Simulation summary

We ran ωB97X-D3(BJ) on the saddle point for the gas-phase ScBr3 + SiH2I2 → ScBr2I + SiH2BrI ligand-exchange reaction (along the singlet reaction coordinate) and found that its Sc-Br distance (breaking bond) is 2.56 Å, its Sc-Br Mayer bond order (breaking bond) is 0.65, its Si-I distance (breaking bond) is 2.77 Å, its Si-I Mayer bond order (breaking bond) is 0.62, its Sc-I distance (forming bond) is 2.73 Å and its Sc-I Mayer bond order (forming bond) is 0.72.